Simulation summary

| crystal | theory | remark | adsorption energy referenced to the free atom, for the incorporated or reconstructed state [eV] |
|---|---|---|---|
| one Mo atom adsorbed on two Rh monolayers grown pseudomorphically on Cu(111) | r2SCAN+rVV10 | this method missed its lab check on metal adatoms; probably depends on the cell's size; the slab's magnetism may be an artefact; the added element's arrangement is assumed; one such structure, met by chance | -6.657 |